First-principles data

HISS gives Ag3BiS4 (I-42m, no. 121) a mean atomic volume of 25.1 Å3/atom.
PBEsol+DMFT gives Ti3Au (P4/mmm, no. 123) a max. long-lived d moment (PM state) of 0.231 Bohr magnetons, a largest unscreened (instantaneous) d-shell local moment of 1.684 Bohr magnetons and a mass enhancement m*/m of 1.223.
DFT-LDA predicts that Au2CdSiSe2Te2 (Fmm2, no. 42) has a calculated bandgap energy of 0.00 eV.
GGA-PBEsol gives InGaAs2 (Cm, no. 8) ((001) biaxial strain, ε = +1.5%) a strain energy of 3.649 meV per atom and a half-trace of the in-plane stress tensor (compression negative) of 1.500 GPa.
HSE predicts that InAl2N3 (P-3m1, no. 164) (at 6 gigapascals) has a calculated minimum direct band gap of 4.466 eV.
r²SCAN gives InAl2P3 (I-4m2) (+3% uniaxial strain along [001]) a mean atomic volume of 22.3 Å3/atom.
vdW-DF-cx gives KZn2AlS4 (I-42m, no. 121) (remark: doubtful) a hole conductivity effective mass (directional harmonic mean) of 3.158 m0.
r²SCAN predicts that KInC2O6 (R-3, no. 148) ((0001) biaxial strain, ε = -0.8%) has a mean atomic volume of 13.1 Å3/atom.